DFT results

AMSET, without screening, in r2SCAN with spin-orbit coupling run on MgCu2GeTe4 (I-42m, tetragonal), temperature: 600, carriers: electrons, doping: 19 finished: electron mobility at 600 K (AMSET) = 128 cm²/Vs, S (AMSET, ne = 10¹⁹ cm⁻³, T = 600 K) = -225 μV/K
AMSET without the carriers' screening of phonons (r2SCAN's bands fitted to HSE06's, with spin-orbit coupling) run on BeTe (F-43m), temperature: 600, bands: hse06, carriers: electrons, doping: 19 finished: electron mobility at 600 K (AMSET) = 116 cm²/Vs, second-best-axis μn at 600 K computed with AMSET = 116 cm²/Vs, polar optical phonon (POP) fraction of intrinsic electron scattering at 600 K = 73 %, electron POP scattering rate at 600 K (undoped crystal) = 28.9 per ps, AMSET carrier mobility at an n-type doping level of 10¹⁹ cm⁻³ and T = 600 K = 62 cm²/Vs, AMSET n-type conductivity at 600 K for n = 10¹⁹ cm⁻³ = 100 S/cm